compound & symmetry & case & method & result \\
\hline
MgCdZnS$_3$ & R3m, No. 160 & - & HISS & calculated smallest direct gap 3.362 eV \\
KCdP & P6$_3$/mmc, No. 194 & - & PBEsol+D3(BJ) & formation energy -0.33 eV/atom \\
MgCd$_2$BiClI$_2$ & Pm, No. 6 & - & EV93 & hole mass (harmonic mean over directions) 0.187 m_e \\
RbScSbH & P3m1 & - & r2SCAN & formation energy -0.62 eV/atom \\
Pb$_2$MgSnS$_4$ & P2/m, No. 10 & lattice parameters set to Pb$_2$MgSnSe$_4$ values & r2SCAN & mean distance to the nearest neighbour 2.915 Å; mean distance from the S site to its 6 nearest neighbours 2.995 Å \\
InGaP$_2$ & R3m, No. 160 & - & GFN1-xTB (tight binding) & lowest optical phonon at the zone centre (negative if imaginary) 40.04 cm⁻¹ \\
Hf$_3$Sn$_2$S$_5$Se$_5$ & P3m1, No. 156 & - & r²SCAN+rVV10 & calculated band gap 0.62 eV \\
Au$_3$GaBi$_2$ & I4/mmm, No. 139 & - & r2SCAN & formation energy 0.02 eV/atom \\
Sr$_3$TiAl$_2$O$_9$ & P$\bar{3}$m1, No. 164 & (0001) in-plane biaxial strain of +1% & MACE-MPA-0 (machine-learned potential) & lowest optical phonon at the zone centre (negative if imaginary) 106.8 cm⁻¹ \\
LaPdSi & P$\bar{6}$m2, No. 187 & ε = +2.4% along [1$\bar{1}$00], all other strain components zero & r2SCAN & density of states within about 0.2 eV of the Fermi level 0.721 states/eV per atom; mean Fermi velocity 3.952 10⁵ m/s; energy relative to the unstrained cell 6.008 meV/atom; uniaxial stress, positive in tension 3.400 GPa \\
SrLiAuGeS$_2$Se$_2$ & P1, No. 1 & - & SevenNet-l3i5 (machine-learned potential) & volume 25.1 Å³/atom \\
RbNaZnO2 & C2/c & - & optB88-vdW & electron effective mass 0.32 m_e \\